Calculated properties

[r2SCAN with HSE06's shift] a-Ti20Si11Te2.3O66.7 (remark: a learned potential made the glass): computed Tauc gap = 4.37 eV, refractive index at 633 nm = 2.005
[r2SCAN+rVV10] a-AgGeSbSe (atomic ratio Ag:Ge:Sb:Se = 24:5:5:66) (remark: a learned potential made the glass): density = 5.778 g/cm³, Young's modulus = 28.0 GPa, mean coordination = 3.57, mean bond length = 2.621 Å, formation energy = -0.0406 eV/atom
[r2SCAN+rVV10] amorphous Al43Si31La26 oxide (remark: a learned potential made the glass): density = 3.890 g/cm³, Young's modulus = 87.4 GPa, mean coordination of the cations = 4.99, mean bond length = 2.035 Å, formation energy = -3.31 eV/atom
[r2SCAN+rVV10] a-Al16.6Hf10.8Si8.7O63.9 (remark: a learned potential made the glass): density = 5.047 g/cm³, Young's modulus = 121 GPa, mean coordination of the cations = 4.96, mean bond length = 1.890 Å, formation energy = -3.28 eV/atom
[r2SCAN] a-GeSbSe (atomic ratio Ge:Sb:Se = 15:18:67) (remark: a learned potential made the glass): static dielectric constant = 14.9
[r2SCAN] a-Al21.5Ba10.3Hf7.7La3.4O44.4N12.5 (remark: a learned potential made the glass): static dielectric constant = 13.3
[r2SCAN] amorphous Co70B20Ti10 (remark: a learned potential made the glass): density = 7.833 g/cm³, mean coordination = 12.1, mean bond length = 2.438 Å, formation energy = -0.0634 eV/atom
[r2SCAN+rVV10] a-GeSbTe (atomic ratio Ge:Sb:Te = 30:36:34) (remark: a learned potential made the glass): density = 5.745 g/cm³, Young's modulus = 29.4 GPa, mean coordination = 3.09, mean bond length = 2.749 Å, formation energy = 0.0871 eV/atom
[r2SCAN with HSE06's shift] a-GeAsTe (atomic ratio Ge:As:Te = 35:33:32) (remark: a learned potential made the glass; this method failed a lab check: Tauc gap, between like materials): computed Tauc gap = 0.337 eV
[r2SCAN] a-Zr22.7Hf5.7Al4.3Si2.8O56.2N8.4 (remark: a learned potential made the glass): static dielectric constant = 19.4
[r2SCAN with HSE06's shift] a-Ta16.4Ge6.7Nb5.5Pb1.8O69.7 (remark: a learned potential made the glass): computed Tauc gap = 4.48 eV, refractive index at 633 nm = 2.039
[r2SCAN with HSE06's shift] a-Si21.8Zr7.7Ca5.6O64.8 (remark: a learned potential made the glass): computed Tauc gap = 6.05 eV, refractive index at 633 nm = 1.646
[r2SCAN with HSE06's shift] amorphous Y36Zr35La29 oxide (remark: a learned potential made the glass): computed Tauc gap = 5.21 eV, refractive index at 633 nm = 2.076
[r2SCAN with HSE06's shift] a-SiTeSe (atomic ratio Si:Te:Se = 23:51:26) (remark: a learned potential made the glass): refractive index at 1550 nm = 2.939
[r2SCAN] FeHfWB metallic glass (atomic ratio Fe:Hf:W:B = 57:13:10:20) (remark: a learned potential made the glass): density = 10.35 g/cm³, mean coordination = 11.9, mean bond length = 2.566 Å, formation energy = 0.0210 eV/atom
[r2SCAN] amorphous Si78Zr22 oxynitride with 29% N (remark: a learned potential made the glass): static dielectric constant = 8.40
[r2SCAN] a-Hf28.1Mg5.7La1.8O64.5 (remark: a learned potential made the glass): static dielectric constant = 18.8
[r2SCAN+rVV10] a-Hf17Ti11.7Zr4.7O66.7 (remark: a learned potential made the glass): density = 7.081 g/cm³, Young's modulus = 135 GPa, mean coordination of the cations = 6.20, mean bond length = 2.055 Å, formation energy = -3.57 eV/atom
[r2SCAN] a-GeAsSe (atomic ratio Ge:As:Se = 27:34:39) (remark: a learned potential made the glass): static dielectric constant = 14.4
[r2SCAN with HSE06's shift] a-Si15.4Y12.3Al10.8O53.5N8 (remark: a learned potential made the glass): computed Tauc gap = 5.24 eV, refractive index at 633 nm = 1.781
[r2SCAN with HSE06's shift] amorphous Ge23Se77 (remark: a learned potential made the glass): refractive index at 1550 nm = 2.490
[r2SCAN+rVV10] a-La26.4Al13.6O60 (remark: a learned potential made the glass): density = 5.419 g/cm³, Young's modulus = 85.7 GPa, mean coordination of the cations = 5.83, mean bond length = 2.315 Å, formation energy = -3.56 eV/atom
[r2SCAN] a-Si10.3Ti3.7Te19.3O66.7 (remark: a learned potential made the glass): static dielectric constant = 14.0
[r2SCAN+rVV10] a-Si23.6Y15.8O40N20.6 (remark: a learned potential made the glass): density = 3.804 g/cm³, Young's modulus = 116 GPa, mean coordination of the cations = 4.97, mean bond length = 2.026 Å, formation energy = -2.65 eV/atom
[r2SCAN] a-La22.2Al12.2Hf9.1O30N26.6 (remark: a learned potential made the glass): static dielectric constant = 22.7
[r2SCAN with HSE06's shift] a-GeSbSe (atomic ratio Ge:Sb:Se = 44:19:37) (remark: a learned potential made the glass): refractive index at 1550 nm = 4.132
[r2SCAN] a-Al15.4Hf13.4Sr10.7O60.6 (remark: a learned potential made the glass): static dielectric constant = 12.6
[r2SCAN with HSE06's shift] amorphous As30Ge17Te44S9 (remark: a learned potential made the glass; this method failed a lab check: Tauc gap, between like materials): computed Tauc gap = 0.769 eV
[r2SCAN with HSE06's shift] a-AsSbSe (atomic ratio As:Sb:Se = 34:27:39) (remark: a learned potential made the glass; this method failed a lab check: Tauc gap, between like materials): computed Tauc gap = 0.937 eV
[r2SCAN+rVV10] a-GeSe (atomic ratio Ge:Se = 11:89) (remark: a learned potential made the glass): density = 4.193 g/cm³, Young's modulus = 11.1 GPa, mean coordination = 2.22, mean bond length = 2.368 Å, formation energy = -0.0102 eV/atom
[r2SCAN+rVV10] amorphous Al74Y18Hf8 oxide (remark: a learned potential made the glass): density = 4.259 g/cm³, Young's modulus = 146 GPa, mean coordination of the cations = 5.03, mean bond length = 1.963 Å, formation energy = -3.40 eV/atom
[r2SCAN with HSE06's shift] amorphous Ge32Se58S10 (remark: a learned potential made the glass; this method failed a lab check: Tauc gap, between like materials): computed Tauc gap = 1.76 eV